Calculated properties

When indium tin oxide (In4Sn3O12) [P-1] is calculated with r2SCAN meta-GGA, the C45 is -15.3 GPa, the C46 is -7.4 GPa and the C56 is -2.6 GPa.